Calculated properties

Q: What does DFT-r2SCAN give for a Zn atom (bonded to 4 O; 2.69 Å from the defect) at interstitial H (charge +1; as a hydroxyl; nearest metals In at 2.6 Å, Zn at 2.7 Å, In at 2.8 Å, Ga at 3.0 Å and In at 3.1 Å) in low-density amorphous InGaZnO4 (5.53 g/cm³) (remark: not checked against measurements; a learned potential made the glass; without the cell's charged background, about 0.2 eV higher per unit of positive charge; with the core hole its sign may differ)?
A: The initial-state Zn 1s binding-energy shift (relative to its element's mean in the defect-free film) is -0.13 eV and the initial-state Zn 1s binding-energy shift (relative to the same atom without the defect) is 0.23 eV.